Simulation summary

Task: estimate the LAK result for Fe2Li2PAs in P4mm (↑↓↑↓ spin stacking of (110) planes).
Answer: computed E_g 0.00 eV